Computed values

Within a collision-limit estimate on CCSD(T)//PBE0-D3(BJ), the gas-phase reaction ScCl2(OH) → ScCl2 + OH (remark: not checked against measurements) is found to have an upper limit of log10 k∞ (k∞ in s⁻¹) at 200 °C of -42.7, an upper limit of log10 k∞ (k∞ in s⁻¹) at 300 °C of -32.3 and an upper limit of log10 k∞ (k∞ in s⁻¹) at 400 °C of -25.0.